Calculated properties

Ag₂HgSiS₄ (space group Pmn2₁), -3% (001) biaxial strain
functional: DFT-PBEsol
median of the energy distribution of optical transitions: 4.723 eV
strain-induced change in total energy: 10.89 meV/atom
average in-plane stress (σ_xx + σ_yy)/2 (tensile > 0): -2.457 GPa

AgGaSeSO₈ (space group C2/m), C2/m configuration, 100% heteroatomic pairs
functional: DFT-PBEsol
median of the energy distribution of optical transitions: 9.054 eV
energy difference ΔE with respect to the Cm ordered configuration: -2.211 meV/atom

Cu₂SO₃ (space group P2₁/c), +0.8% (010) biaxial strain
functional: DFT (r2SCAN)
median of the energy distribution of optical transitions: 6.320 eV
strain-induced change in total energy: 0.359 meV/atom
average in-plane stress (σ_xx + σ_yy)/2 (tensile > 0): 0.865 GPa

Mg₂ZrTiO₆ (space group R3), +3% (11-20) biaxial strain
functional: DFT (r2SCAN)
median of the energy distribution of optical transitions: 7.539 eV
strain-induced change in total energy: 17.11 meV/atom
average in-plane stress (σ_xx + σ_yy)/2 (tensile > 0): 8.336 GPa

Rb₂NaCoH₆ (space group P-3m1), shear strain of +1.2% between the [0001] and [1-100] directions
functional: DFT-PBEsol
median of the energy distribution of optical transitions: 5.806 eV
strain-induced change in total energy: 0.037 meV/atom
shear stress: 0.056 GPa

MgGa2Te4 (space group Ama2)
functional: HSE12
median of the energy distribution of optical transitions: 5.169 eV

PbBPO5 (space group P3121), -1.2% biaxial strain in the (10-10) plane
functional: DFT-PBEsol
median of the energy distribution of optical transitions: 8.963 eV
strain-induced change in total energy: 2.405 meV/atom
average in-plane stress (σ_xx + σ_yy)/2 (tensile > 0): -2.493 GPa

LaHfSbO₆ (space group P312), +1% (11-20) biaxial strain
functional: LAK
median of the energy distribution of optical transitions: 9.487 eV
strain-induced change in total energy: 1.545 meV/atom
average in-plane stress (σ_xx + σ_yy)/2 (tensile > 0): 1.976 GPa

SrCrO₄ (space group Pnma)
functional: DFT-PBEsol
median of the energy distribution of optical transitions: 5.980 eV

Sr₂TeSe₂ (space group I4/mmm)
functional: DFT-PBEsol
median of the energy distribution of optical transitions: 3.813 eV
hole eff. mass (directional harmonic avg.): 0.510 m_e

CsKO₈BrCl (space group R3m)
functional: DFT (r2SCAN)
median of the energy distribution of optical transitions: 11.88 eV

In3Al2Sb5 (space group R3m)
functional: r²SCAN-L
median of the energy distribution of optical transitions: 3.246 eV

CO₂ (space group P4₂/mnm)
functional: r²SCAN+D3(BJ)
median of the energy distribution of optical transitions: 9.874 eV

BiNbO₄ (space group Cmcm)
functional: hybrid DFT (HSE06)
median of the energy distribution of optical transitions: 8.024 eV

cubic KNbO₃, +3% uniaxial strain parallel to [001]
functional: DFT-PBEsol
median of the energy distribution of optical transitions: 4.892 eV
strain-induced change in total energy: 12.27 meV/atom
σ (uniaxial, tension positive): 10.15 GPa

Ca₂LuSbO₆ (space group C2/m)
functional: DFT (r2SCAN)
median of the energy distribution of optical transitions: 9.497 eV

CdHgTiSe₄ (space group I-4)
functional: DFT-PBEsol
median of the energy distribution of optical transitions: 3.043 eV

PbGe2SSe2 (space group Imm2), at 6 GPa
functional: LAK
median of the energy distribution of optical transitions: 2.840 eV

Pb3Te2Br2 (space group C2/m), +0.75% biaxial strain in the (001) plane
functional: DFT (r2SCAN)
median of the energy distribution of optical transitions: 3.337 eV
strain-induced change in total energy: 0.608 meV/atom
average in-plane stress (σ_xx + σ_yy)/2 (tensile > 0): 0.373 GPa

Li₃N (space group Pm-3m)
functional: DFT (r2SCAN)
median of the energy distribution of optical transitions: 3.780 eV

RbScGaF₇ (space group Amm2)
functional: GW (G₀W₀@r²SCAN)
median of the energy distribution of optical transitions: 17.86 eV

BaAu2SiS3Se (space group P1)
functional: r²SCAN0
median of the energy distribution of optical transitions: 7.423 eV

LiAgSiSSe₂ (space group P2₁)
functional: DFT-PBEsol
median of the energy distribution of optical transitions: 5.085 eV

Ge₂PN₃ (space group P2₁)
functional: G0W0+BSE
median of the energy distribution of optical transitions: 5.332 eV